| Compound | System | Method | Remark | La solution energy with hexagonal La2O3 as reactant and monoclinic ZrO2 as product [eV per La] |
|---|---|---|---|---|
| slab model of the tetragonal ZrO2 (101) surface (P42/nmc, free-standing, 6 cation layers) | hkl in the 3.6 × 3.6 × 5.2 Å setting, 1×2 supercell, unpassivated, 2 La-substituted Zr sites and 1 O vacancy per 91 Å² cell, dopants in the second cation layer | one-shot HSE06 on r²SCAN+rVV10 orbitals and geometries | not checked against measurements | -0.496 |